ScNbN$_2$ (No. 194), (10$\bar{1}$0) facet by DFT-r2SCAN -> vacuum work function 3.2 eV
KLaBi$_2$O$_5$ (No. 62) by DFT-r2SCAN -> volume 19 Å³/atom
Pt$_6$Cu$_3$H (No. 59) by DFT-r2SCAN -> bulk modulus 220 GPa
Cd$_2$In$_2$Se$_5$ (No. 4) by r2SCAN+rVV10 -> modulus of rigidity 15 GPa, tensile modulus 40 GPa
SrCdPF (No. 129) by r2SCAN+rVV10 -> magnetic moment per atom 0.0 Bohr magnetons per atom
Nb4Pt4In3Ga (I-42m) by evGW0 from r2SCAN -> evGW0 direct band gap 0.91 eV
Sc$_3$Hf$_6$Ti$_3$AsTe$_{23}$ (No. 157), (0001) facet by the study of adsorption in HSE06 (starting from r2SCAN's structures) -> HSE06 adsorption energy of COOH -0.64 eV, HSE06 adsorption energy of HCOO -0.42 eV, ΔE$_{ad}$(COOH) − ΔE$_{ad}$(HCOO) from hybrid DFT (HSE06) -0.21 eV
Ga2AlS4 (P-3m1) by r2SCAN+rVV10 -> heat of formation -0.9 eV/atom
VO[BO$_2$F(OH)] (No. 2) by the RPA on the rivals' mixture (on r2SCAN's orbitals) -> RPA energy with respect to decomposition products 84 meV per atom
W$_3$Ga$_2$Si$_4$ (No. 139) by DFT-HSE06 -> theoretical VBM–CBM gap 0.0 eV
Si$_2$Te$_3$ (No. 162) by rev-vdW-DF2 -> mass per unit volume 5.19 g cm⁻³, signed distance to the hull of all other phases (positive above) 38 meV per atom, total density of states (TDOS) at E$_F$ 0.41 per eV per atom [measured: Si2Te3 (hexagonal, P-31c): density = 4.5 g/cm³]
Sr2TaN3 (Cmc21), (100) surface by DFT-r2SCAN -> surface energy σ 0.8 J m⁻²
Na$_6$Sr$_4$TaSbO$_{12}$ (No. 22) by DFT-r2SCAN -> bulk modulus 86 GPa
Ag5Ga6O12 (I-4) by DFT-r2SCAN -> heat of formation -1.3 eV/atom
Ag2HgGeSeS3 (Cm), neutral Se vacancy by DFT-HSE06 -> change in net spin moment caused by a single vacancy 0.00 μB
Zn$_4$Be$_6$Ge$_3$Si$_7$N$_{20}$ (No. 7) by DFT-HSE06 -> conduction-band DOS effective mass from HSE06 0.39 m_0, N$_v$*K* (electrons, HSE06) 0.9, m$_e$* (HSE06, lightest direction) 0.39 m_0, HSE06 electron effective mass along the heaviest direction 0.43 m_0, smallest HSE06-calculated vertical energy difference between the electron band and the next band near the CB edge 0.15 eV, assured N$_v$*K* for electrons (HSE06) 0.9
Cs$_2$NiAl$_4$Si$_2$ (No. 139) by r2SCAN+rVV10 -> bulk modulus 32 GPa
Cs$_2$NaGdHF$_5$ (No. 156) by DFT-r2SCAN (remark: the magnetic order is undecided) -> magnetic moment per atom 0.7 Bohr magnetons per atom
GdSnMoI$_7$O$_{24}$ (No. 1) by r2SCAN+rVV10 -> bulk modulus 32 GPa
YTa$_3$W$_2$MoS$_{12}$ (No. 11), (010) facet by r2SCAN+rVV10 -> valence band maximum below the vacuum level 3.3 eV
Cu$_2$ZnSiO$_4$ (No. 122) by DFT-HSE06 -> theoretical smallest valence-to-conduction band separation at the same k-point 2.68 eV, mass per unit volume 4.50 g cm⁻³, signed distance to the hull of all other phases (positive above) 62 meV per atom
Ca$_2$Mg$_2$ThGe$_3$O$_{12}$ (No. 122) by DFT-r2SCAN -> heat of formation -2.8 eV/atom
CaThSi2 (C2/c), (001) surface by DFT-r2SCAN -> r2SCAN energy change on adsorption of N$_2$ without dissociation -1.08 eV
Zr$_{24}$Sn$_7$TeO$_{64}$ (No. 215) by DFT-r2SCAN -> magnetic moment per atom 0.0 Bohr magnetons per atom